rev-vdW-DF2 run on Pb6C5Ge (P3m1) finished: formation energy = 1.32 eV atom⁻¹
DFT (PBE) run on LiCa2ReO6 (Fm-3m) finished: formation energy = -2.33 eV atom⁻¹
PET-OMat-S (machine-learned potential) run on monoclinic ordered SnS0.5Se0.5 (P2_1/c) (remark: doubtful: it includes the strain energy of another functional's geometry) finished: formation energy = -0.44 eV atom⁻¹
PBEsol+D3 run on monoclinic ordered Al0.5In0.5N (Pm), Pm configuration, 56% heteroatomic pairs (remark: doubtful: it includes the strain energy of another functional's geometry) finished: formation energy = -0.68 eV atom⁻¹